Computed values

TASK gives vacant O site near the boundary between non-crystalline HfO2 and non-crystalline Al2O3 (d = 1.9 Å from interface 1 into a-Al2O3, local coordination 3 × Al) (remark: one site in one model; not converged with the cell's size; a lower structure may be missing; the same calculation in HSE06 missed its lab check) an effective correlation energy U (negative for negative-U behavior), charge state +1 of -0.58 eV.

r2SCAN predicts that an O atom (of a hydroxyl; neighbours In at 2.22 Å (which has 6 O), In at 2.26 Å (6 O), Zn at 2.29 Å (5 O); H at 0.973 Å; 0.97 Å from the defect) at interstitial H (charge +1; as a hydroxyl; nearest metals Zn at 2.3 Å, Zn at 2.5 Å, In at 2.7 Å, In at 2.7 Å and In at 2.7 Å) in amorphous In-Zn oxide (In:Zn = 1:2) (remark: such values missed their lab check; a learned potential made the glass) has a C_Q (e²qQ/h) of ¹⁷O of -6.17 MHz and an asymmetry η_Q of the quadrupole coupling tensor of 0.76.

r2SCAN gives Mg_Al–C_Al in alpha-Al2O3 in No. 167 (charge +3, C1 symmetry, atom: the defect's C, with 3 O as neighbours) (remark: the ground state's spin is unsure) an Einstein frequency along the stiffest axis (all other atoms fixed) of 1260 cm-1, an Einstein-oscillator wavenumber ν̃_E for one atom vibrating along its second-stiffest axis in an otherwise rigid lattice of 1191 cm-1 and a lowest vibrational wavenumber from the single-atom partial Hessian (all other atoms frozen) of 745 cm-1.

HSE06 on r2SCAN geometries predicts that a Ga atom (bonded to 4 O; 3.82 Å from the defect) at an O vacancy holding one H (charge -1; as H on metal; the missing O was bonded to 1 In and 2 Ga; nearest metals Ga at 1.3 Å, Ga at 2.0 Å, In at 2.2 Å, Ga at 3.5 Å and Ga at 3.6 Å) in amorphous In-Ga oxide (In:Ga = 1:5) (remark: such values missed their lab check; a learned potential made the glass; metals trap two of the electrons, and in HSE06 such forms are almost never as stable as charge +1) has a C_Q(⁷¹Ga) of 15.9 MHz.

HSE06 gives interstitial C in MgZn3Se4 in P-43m (an ordered alloy) (remark: a lower state may be missing; this method missed its lab check on levels) a zero-phonon line for hole capture in charge state 0 of 1.37 eV, a Franck–Condon shift for hole capture at charge 0 of 0.74 eV, an emission peak energy for radiative hole capture in charge state 0 of 0.63 eV and a FWHM at room temperature of the luminescence from hole capture by a centre of charge 0 of 0.49 eV.

rev-vdW-DF2 gives AlI3 on Al-terminated theta-phase CuAl2(001) with a preadsorbed iodine density of 6.8 × 10¹⁴ atoms/cm² (A = 1.46 nm²) (remark: this method missed its lab check on clean surfaces; the surface itself rearranges; an adsorbed state may be short-lived; it binds differently on the clean surface) a change in adsorption energy relative to the clean surface (positive = weaker binding) of 1.66 eV.

PBEsol on HSE06 geometries gives Sc on Ga's site next to a vacancy of Ga in wurtzite GaN in P63mc (charge -2, spin 1/2, about C1 symmetry, nucleus: N with 4 Ga at 1.95 to 1.96 Å, 2.97 Å from the atom with the most spin, the higher in isotropic coupling's size of 2 such) an isotropic ¹⁴N hfcc of 3.66 MHz, a nitrogen-14 anisotropic hyperfine parameter (A∥ − a)/2 of 2.15 MHz, a ¹⁴N nuclear quadrupole coupling constant of 0.07 MHz and a Voronoi atomic spin population ρ of 0.040 electrons.

HSE06 gives O interstitial near the amorphous ZrO2/amorphous Al2O3 interface (z = 5.5 Å into a-Al2O3 (z = 0 at interface 1), bonding neighbors: q = 0, 2 Al + 1 O, and q = -2, 4 Al) (remark: one site in one model; this method missed its lab check) an a_iso (17O, atom with the most spin, q = -1) of -44.3 MHz.

r2SCAN gives O interstitial at the asymmetric Σ27 (1 -4 1)/(-11 -4 5) grain boundary in fcc Ir (35.4° misorientation) (site ranked 2 of 123 by stability with a machine-learned interatomic potential (1 = most stable), 1.06 solute atoms/nm²) (remark: not checked against measurements; the solute changed the boundary's structure) a segregation energy E_seg, referenced to the lowest-energy site in bulk Ir (negative means segregation is favorable) of -2.52 eV.

PBEsol gives VSi2 (amorphous) (melt-and-quench model, FM starting guess for the moments) (remark: not fully relaxed; a learned potential made the glass) a mean absolute magnetic moment per atom of 0.00 μ_B and a maximum absolute atomic magnetic moment of 0.03 μ_B.

HISS gives P_C associated with H near the interface of SiO2 on 4H-SiC(11-20) (2.1 Å into the 4H-SiC from interface 1) (remark: one site in one model; includes a wider rearrangement of the stack; not checked against measurements) an E_bind relative to an isolated H atom (Fermi energy at the 4H-SiC VBM, positive for exothermic binding) of 3.55 eV.

harmonic transition-state theory on rev-vdW-DF2 predicts that Si3H8* scission to SiH3SiH2SiH2* + H* over Ni-terminated δ-phase Ni2Si (100) (lattice axes b < a < c) carrying 2.9 preadsorbed CH2CHCH2 per nm² (A = 1.05 nm²) (remark: this method missed its lab check on clean surfaces' barriers; the layer rearranges into a higher form than its reference, and a lower one may exist; an adsorbate has partly split; it may split as it lands) has a decadic logarithm of the forward rate coefficient in s⁻¹ at 200 °C of 9.8, a decadic logarithm of the forward rate coefficient in s⁻¹ at 300 °C of 10.4 and a decadic logarithm of the forward rate coefficient in s⁻¹ at 400 °C of 10.8.

r2SCAN gives C_Si in β-N4Si3 in No. 176 an off-centre displacement of the C atom at charge +1 of 0.69 Å.

HSE06 gives Ca_La in C-type La2O3 (24d Wyckoff site with 6 oxygen neighbors, average site–O distance 2.45 Å) (remark: r2SCAN misplaces the host's 4f levels; a charge may not be stable; the host's gap may be too narrow; not checked against measurements) an ε(+1/+2) − E_v of 0.26 eV and an E_c − ε(+1/+2) of 4.69 eV.

DD-PBE0 on HSE06 geometries gives Li on Ga's site next to interstitial H in beta-Ga2O3 in C2/m (charge 0, spin 1/2, on the Ga site with 4 O at a mean 1.84 Å, about C1 symmetry, nucleus: Ga with 6 O at 1.92 to 2.08 Å, 2.0 Å from the atom with the most spin) (remark: the sign means little, as η is near 1) a ⁶⁹Ga quadrupole coupling constant of 9.55 MHz.

LDA predicts that anatase TiO2 with 1 Zn for Ti and 1 W for Ti in 16 formula units (lowest arrangement found, stress-free, space group Pmm2, the ideal anatase cell's axes a ≤ b, single domain at 0 K and fixed strain) (remark: the same calculation in r2SCAN+rVV10 missed its lab check) has an effective k value along a over ±1 MV/cm of 57.5, a polarization change ΔP along a under an applied field of 1 MV/cm of 5.01 μC cm⁻² and an energy storage density at 1 MV/cm along the a axis of 2.46 J/cm³.